Within DFT-HSE06, Ti_Sc in Sc2Ir6B [Fm-3m] (1 out of 8) is found to have a density of states within about 0.4 eV of the Fermi energy of 0.296 states/eV per atom.

Neutral Cl_Zr in a sheet of zirconium monochloride (ZrCl) (36-atom host supercell) was studied in SOGGA, where its density of states within about 0.4 eV of the Fermi energy equals 0.496 states/eV per atom.

Zr4Ag3Pd5Sn4 [P-43m] was studied in DFT-PBEsol, where its density of states within about 0.4 eV of the Fermi energy equals 0.349 states/eV per atom and its highest zone-center phonon frequency of the computed cell equals 198.0 1/cm.

A neutral O interstitial in Sr4RuFeO8 [Cmmm] (28-atom cell) was studied in DFT-PBEsol, where its density of states within about 0.4 eV of the Fermi energy equals 0.373 states/eV per atom, its spin polarisation in the vicinity of the Fermi level equals -35.73 %, its total spin moment per cell equals 10.33 Bohr magnetons and its highest spin magnetic moment among all atomic sites equals 2.178 Bohr magnetons.

Hf substituting for Y in YPdGe2 [P21/m] (1 in 8) was studied in N12, where its density of states within about 0.4 eV of the Fermi energy equals 0.375 states/eV per atom.

Neutral Ti_i in HfTiSi [Pnma] (24-atom host supercell) was studied in TM, where its density of states within about 0.4 eV of the Fermi energy equals 0.860 states/eV per atom.

S substituting for N (site 1 of 2) in Sc4GaN3 [P63/mmc] (16.7% S) was studied in OFR2, where its density of states within about 0.4 eV of the Fermi energy equals 0.303 states/eV per atom.

Within DFT-r2SCAN, CaSc2Pd2 [P4/mbm] is found to have a density of states within about 0.4 eV of the Fermi energy of 0.786 states/eV per atom.

Ta_V (6-fold site) in Ti2V3C4 [C2/m] (1 out of 9) was studied in DFT-HSE06, where its density of states within about 0.4 eV of the Fermi energy equals 0.311 states/eV per atom.

Y_Au (next to 10 Au and 2 Sn) in ζ′-Au5Sn (1 out of 20) was studied in DFT-HSE06, where its density of states within about 0.4 eV of the Fermi energy equals 0.267 states/eV per atom.

Within v2-sregTM, Ca2Ir3RhP4 [C222] is found to have a density of states within about 0.4 eV of the Fermi energy of 0.425 states/eV per atom.

Y2Mo2O7 pyrochlore was studied in DFT-r2SCAN, where its density of states within about 0.4 eV of the Fermi energy equals 0.222 states/eV per atom, its spin polarisation in the vicinity of the Fermi level equals 99.97 % and its highest spin magnetic moment among all atomic sites equals 1.324 Bohr magnetons.